DFT results

compound, symmetry, theory, remark, result
Mn3Pd2, "P4/mmm, No. 123", r²SCAN, not the ground state; doubtful: it relaxed to a cell whose proportions differ from the given one's by over 8%, v_t (polycrystal) 2.284 km/s; Debye temperature Θ_D from the average sound velocity 308.6 K
Pt, Fm-3m, optB88-vdW, -, N(E) within ~0.2 eV of E_F 1.952 states/eV per atom; average band velocity magnitude at E_F 3.973 10⁵ m/s